Computed values

- FeB2 [Pmmn, no. 59], same cell size and shape as RuB2: PBEsol average distance from each atom to its closest neighbor 1.943 angstrom, mean distance between the iron site and the 8 closest atoms 2.175 angstrom
- Cu4Ti3Zr [P4mm, no. 99], same cell size and shape as ZrTi3Au4: r2SCAN average distance from each atom to its closest neighbor 2.765 angstrom, mean distance between the copper site and the 14 closest atoms 2.996 angstrom
- Cd4Zn4S7Se [P3m1], on the lattice of Mg4Zn4S7Se: r2SCAN average distance from each atom to its closest neighbor 2.360 angstrom, mean distance between the cadmium site and the 4 closest atoms 2.488 angstrom
- Sn2HfS5Se [Cm, no. 8], -4.5% axial strain along [001] at fixed cross-section: r2SCAN+D3(BJ) average distance from each atom to its closest neighbor 2.543 angstrom, smallest first-neighbour distance of sulfur 2.516 angstrom, first-shell S bond distance (max.) 2.584 angstrom